{"formula": "gamma′-trinickel aluminide", "xc": "DFT (PBEsol)", "calculated E_gap [eV]": 0.00, "experiment": "band gap = 0 eV (Cu3Au type, a metal, no gap)"}
{"formula": "ordered Sn0.25Ge0.75S0.5Se0.5", "sg": "#6", "case": "two-dimensional structure, 1 layer", "xc": "rVV10", "calculated min. direct gap [eV]": 1.391}
{"formula": "ThCr2Si2-type SrCo2P2 (101) surface", "case": "10.6 Å film", "xc": "DFT (PBEsol)", "surface energy γ [J/m^2]": 1.30}
{"formula": "ordered Ge1.5Si1.5N4", "sg": "#146", "case": "neutral vacancy on the nitrogen sublattice (next to 1 Ge and 2 Si), 28-atom cell", "xc": "DFT (PBEsol)", "total spin magnetic moment of the cell [μ_B]": 1, "maximum site-projected spin moment [μ_B]": 0.083}
{"formula": "WHfMo2S5Se3", "sg": "#6", "xc": "DFT-LDA", "calculated E_gap [eV]": 0.00}
{"formula": "Fe3CoB4", "sg": "Pmn21", "xc": "DFT (PBEsol)", "net spin moment [μ_B/atom]": 0.41}
{"formula": "fcc palladium (311) surface", "case": "10.5 Å film", "xc": "PET-OMAD-S (machine-learned potential)", "surface energy γ [J/m^2]": 1.83, "experiment": "Pd (fcc, Fm-3m): mean surface energy = 2.1 J/m²"}
{"formula": "copper silver sulfide (AgCuS)", "sg": "#62", "xc": "DFT (PBE)", "lattice parameter along the a axis [Å]": 8.336, "b-axis length [Å]": 4.024, "lattice parameter c [Å]": 6.645}
{"formula": "rock salt barium monotelluride (110) surface", "case": "10.0 Å film", "xc": "PET-MAD-S 1.6 (machine-learned potential)", "surface energy γ [J/m^2]": 0.57}
{"formula": "CdZn2Te3 (100) surface", "sg": "#119", "case": "6.6 Å film", "xc": "HSE06@PBE", "electron affinity χ [eV]": 3.44}
{"formula": "ordered In0.5Al0.5N", "sg": "#8", "case": "neutral interstitial hydrogen, under +1% of biaxial strain in the (10-10) plane (on the ordered crystal's own axes), 32-atom cell, from the pure elements", "xc": "LAK", "remark": "doubtful: it includes the strain energy of another functional's geometry", "defect formation enthalpy ΔHf [eV]": 2.02}
{"formula": "Ag4OF", "sg": "P2/m", "xc": "r2SCAN meta-GGA", "average DOS within approximately ±0.4 eV of the Fermi level [states/eV per atom]": 0.236, "Ag2F–Ag2O mixing energy (P-3m1 endmembers as reference) [meV/atom]": -16.04}
{"formula": "RuCoSi", "sg": "P-62m", "xc": "DFT (PBEsol)", "lattice parameter along the a axis [Å]": 6.707, "lattice parameter c [Å]": 2.771}
{"formula": "C16 Zr2Ni", "sg": "#140", "case": "titanium-for-zirconium substitution, 1 in 16", "xc": "r2SCAN meta-GGA", "remark": "doubtful: it includes the strain energy of another functional's geometry", "substitutional energy [eV]": 0.24}
{"formula": "Sc2YInO6", "sg": "R3", "xc": "DFT (PBE)", "remark": "doubtful", "hole effective mass mh* harmonically averaged over directions [mₑ]": 2.980}
{"formula": "In3Sb2P", "sg": "#119", "xc": "WC", "calculated E_gap [eV]": 0.00}